When Ta4NbWRe4(101) in I4/mmm, No. 139 is calculated with r2SCAN, the surface formation energy is 3.5 J/m².
When Au2TeBr6 in R-3 is calculated with r2SCAN+rVV10, the shear modulus of elasticity is 5 GPa and the modulus of elasticity in tension is 13 GPa.
We ran HSE06 on AgHg2InSe4 in Cm, No. 8 and found that its theoretical minimum direct energy gap is 0.23 eV and its theoretical fundamental gap including spin–orbit effects is 0.20 eV.
We ran HSE06 on In11Ga12Ge2P23 in P3m1, No. 156 and found that its magnetization M is 0.0 μ_B/atom.
When alpha-Pt12Si5 is calculated with r2SCAN, the volume is 15 Å³ per atom.
We ran r2SCAN on the (131) surface of Sc4TiTaC5 in Cm and found that its surface formation energy is 1.5 J/m².
When ZnTiV2O8(112) in C2/m, No. 12 is calculated with r2SCAN, the surface formation energy is 0.5 J/m².
When Sc6HfB8N2Cl in R3m, No. 160 is calculated with r2SCAN, the bulk modulus K is 173 GPa.